Calculated properties

clean Si(001)-2×1, strained by +1.5% in its plane, neutral S atom on Si's site, 2.44 nm² cell by r2SCAN+rVV10 (remark: the reference's carrier lies at the surface, so it depends on that one's depth) => average length of the bonds to the host lattice formed by sulfur in the topmost atomic plane 2.36 Å, average S bond length to host neighbours, layer 3 (under a dimer row) 2.37 Å, mean S-host bond distance (S in the 6th atomic layer) 2.45 Å